Computed values

r²SCAN+rVV10 predicts that AlMeCl2 adsorbed on fluorinated α-Al2O3(0001), with 15.3 bridging F per nm² (0.73 intact molecules per nm²) has a shortest non-bonded adsorbate Al to surface F distance of 2.75 angstrom, a largest Al-Cl bond length change upon adsorption of 0.009 angstrom, a largest C-H bond length change upon adsorption of 0.001 angstrom and a largest Al-C bond length change upon adsorption of 0.001 angstrom.